Computed values

SrZrO3 in Cmcm / DFT-HSE06 / calculated energy gap: 5.14 eV
LiF in Fm-3m / DFT-HSE06 / calculated energy gap: 12.18 eV; vs lab value: band gap = 13.6 eV (direct, at zone centre)
Ti₂HfPb₃O₉ in #164 / DFT-HSE06 / calculated energy gap: 3.35 eV
CoIn in #221 / SCAN / calculated energy gap: 0.00 eV
tungsten(IV) selenide (WSe₂), 2D form, in-plane εxx = εyy = +1.2% / DFT-PBE / calculated energy gap: 0.00 eV
Ga₃In₂AlAs₆ in #8, +2.4% [001]/[010] shear strain / GLLB-SC / calculated energy gap: 0.51 eV
MnFePt6 in Fm-3m / DFT-r2SCAN / calculated energy gap: 0.00 eV
Ni₃Pt₃FeMn in #115 / vdW-DF2 / calculated energy gap: 0.00 eV
trigermanium tetranitride (Ge₃N₄) in #220 / MS2 / calculated energy gap: 2.16 eV
Si2N2O in Cmc21, +1% biaxial strain in the (001) plane / HSE06@PBE / calculated energy gap: 6.36 eV
Bi₂Mg₂Sr in #164, constrained to the CaMg₂Bi₂ lattice / DFT-HSE06 / calculated energy gap: 1.14 eV
Mo₂S₃Te in #156, uniaxial [0001] strain of +0.75% / MS2 / calculated energy gap: 0.34 eV
PbCuO₂ in #99, under 3 GPa / DFT-PBEsol / calculated energy gap: 0.00 eV
SnGe₃ in #160, -1.5% [11-20] uniaxial strain, lateral dimensions fixed / PBE+D3 / calculated energy gap: 0.00 eV
LS2 (Li₂Si₂O₅) in #37 / HSE06@PBE / calculated energy gap: 6.97 eV
BiSrSi₂ in #123, under 0.5 GPa / PBE+SOC / calculated energy gap: 0.00 eV